Simulation summary

1. tetragonal Zr3AcBa2AsO8 (space group P4mm), interstitial H atom: r2SCAN, against HSE06's band edges donor energy level below the bottom of the conduction band 0.25 eV, distance of the deepest charge transition level from the closer band edge 0.25 eV, EA − EV 1.35 eV, formation energy of H_i⁺ at the VBM -0.24 eV
2. MgGeP2 (space group I-42d), interstitial H: r2SCAN, against HSE06's band edges donor energy level below the bottom of the conduction band 0.59 eV, distance of the deepest charge transition level from the closer band edge 0.59 eV, EA − EV 1.52 eV, formation energy of H_i⁺ at the VBM 0.44 eV
3. orthorhombic BeZnTe2 (space group Pna2_1), interstitial H atom: r2SCAN, against HSE06's band edges donor energy level below the bottom of the conduction band 1.94 eV, EA − EV 0.84 eV, distance of the deepest charge transition level from the closer band edge 0.84 eV, formation energy of H_i⁺ at the VBM 1.38 eV
4. chalcopyrite beryllium silicon nitride, interstitial H atom: r2SCAN, against HSE06's band edges donor energy level below the bottom of the conduction band 1.13 eV, EA − EV 3.74 eV, distance of the deepest charge transition level from the closer band edge 1.13 eV, formation energy of H_i⁺ at the VBM -0.46 eV
5. diamond cubic Si (space group Fd-3m), interstitial H: r2SCAN, against HSE06's band edges donor energy level below the bottom of the conduction band 0.30 eV, EA − EV 0.84 eV, distance of the deepest charge transition level from the closer band edge 0.30 eV, formation energy of H_i⁺ at the VBM 1.50 eV
6. tetragonal AlBe2CuTe4 (space group I-4), interstitial H atom: r2SCAN+rVV10, against HSE06's band edges donor energy level below the bottom of the conduction band 1.70 eV, EA − EV 0.67 eV, distance of the deepest charge transition level from the closer band edge 0.67 eV, formation energy of H_i⁺ at the VBM 1.33 eV
7. orthorhombic SiS (silicon monosulfide) (space group Cmcm), interstitial H atom: r2SCAN+rVV10, against HSE06's band edges donor energy level below the bottom of the conduction band 0.42 eV, EA − EV 0.33 eV, distance of the deepest charge transition level from the closer band edge 0.33 eV, formation energy of H_i⁺ at the VBM 1.48 eV
8. RbK2Tl2In2I7 (space group R-3m), interstitial H: r2SCAN, against HSE06's band edges donor energy level below the bottom of the conduction band 1.45 eV, distance of the deepest charge transition level from the closer band edge 1.45 eV, EA − EV 1.46 eV
9. ScAl3O6 (space group R3), interstitial Cl: r2SCAN, against HSE06's band edges donor energy level below the bottom of the conduction band 4.09 eV, EA − EV 3.05 eV, distance of the deepest charge transition level from the closer band edge 3.05 eV
10. orthorhombic SnHfSe3 (space group Pnma), interstitial H atom: r2SCAN+rVV10, against HSE06's band edges donor energy level below the bottom of the conduction band 0.53 eV, EA − EV 0.81 eV, distance of the deepest charge transition level from the closer band edge 0.53 eV, formation energy of H_i⁺ at the VBM 0.86 eV
11. rhombohedral CdMgTe2 (space group R3m), interstitial H atom: r2SCAN, against HSE06's band edges donor energy level below the bottom of the conduction band 1.04 eV, EA − EV 1.12 eV, distance of the deepest charge transition level from the closer band edge 1.04 eV, formation energy of H_i⁺ at the VBM 0.98 eV
12. BeAl2O4 (space group Pnma), N on O's site: r2SCAN, against HSE06's band edges donor energy level below the bottom of the conduction band 6.68 eV, EA − EV 2.96 eV, depth of the deepest nitrogen defect level 2.96 eV
13. rhombohedral MgYKSeS2 (space group R3m), substitutional P on the S site: r2SCAN, against HSE06's band edges donor energy level below the bottom of the conduction band 2.86 eV, EA − EV 1.19 eV, distance of the deepest charge transition level from the closer band edge 1.19 eV
14. Cu2GaAlTe4 (space group Pmn21), interstitial H: r2SCAN, against HSE06's band edges donor energy level below the bottom of the conduction band 0.86 eV, EA − EV 0.38 eV, distance of the deepest charge transition level from the closer band edge 0.38 eV, formation energy of H_i⁺ at the VBM 1.46 eV
15. monoclinic YKSiS4 (space group P2_1), substitutional P on the S site: r2SCAN+rVV10, against HSE06's band edges donor energy level below the bottom of the conduction band 2.05 eV, dopant acceptor ionization energy EA − EV 1.77 eV, distance of the deepest charge transition level from the closer band edge 1.77 eV
16. alpha-SnS (space group Pnma), interstitial H: r2SCAN+rVV10, against HSE06's band edges donor energy level below the bottom of the conduction band 0.29 eV, EA − EV 0.88 eV, distance of the deepest charge transition level from the closer band edge 0.29 eV, formation energy of H_i⁺ at the VBM 0.90 eV
17. Ca2SnGeTe4 (space group R-3m), interstitial H: r2SCAN, against HSE06's band edges donor energy level below the bottom of the conduction band 1.19 eV, EA − EV 0.40 eV, distance of the deepest charge transition level from the closer band edge 0.40 eV, formation energy of H_i⁺ at the VBM 1.28 eV
18. triclinic AlTlAs2S5 (space group P1), substitutional Ge on the As site: r2SCAN, against HSE06's band edges donor energy level below the bottom of the conduction band 1.27 eV, EA − EV 1.19 eV, distance of the deepest charge transition level from the closer band edge 1.19 eV
19. orthorhombic AlGa2N3 (space group Cmc2_1), substitutional C on the N site: r2SCAN+rVV10, against HSE06's band edges donor energy level below the bottom of the conduction band 3.38 eV, EA − EV 1.23 eV, distance of the deepest charge transition level from the closer band edge 1.23 eV, acceptor-related photoluminescence band maximum ħω_max 2.23 eV, defect capture barrier Eb (classical) 2.52 eV
20. monoclinic Be2GeSiN4 (space group Pc), substitutional B on the Ge site: r2SCAN, against HSE06's band edges donor energy level below the bottom of the conduction band 5.16 eV, EA − EV 0.90 eV, distance of the deepest charge transition level from the closer band edge 0.90 eV
21. Ba3PtZrSe3S3 (space group Cc), K on Ba's site: r2SCAN, against HSE06's band edges donor energy level below the bottom of the conduction band 1.96 eV, EA − EV 0.42 eV, distance of the deepest charge transition level from the closer band edge 0.42 eV, acceptor-related photoluminescence band maximum ħω_max 1.55 eV, defect capture barrier Eb (classical) 1.43 eV
22. ZnAl2Te4 (space group I-4), interstitial H: r2SCAN, against HSE06's band edges donor energy level below the bottom of the conduction band 1.38 eV, EA − EV 1.13 eV, distance of the deepest charge transition level from the closer band edge 1.13 eV, ΔE_form(H_i, q = +1, EF = E_VBM) for a H2 gas reservoir 0.71 eV
23. orthorhombic AlGaZnO4 (space group Imma), interstitial Au atom: a hydrogen-like model (on r2SCAN's band mass) (remark: a hydrogen-like estimate) donor energy level below the bottom of the conduction band 0.05 eV
24. monoclinic Ti2In2O7 (space group C2/m), interstitial Cl atom: r2SCAN, against HSE06's band edges donor energy level below the bottom of the conduction band 2.89 eV, distance of the deepest charge transition level from the closer band edge 1.97 eV, EA − EV 1.97 eV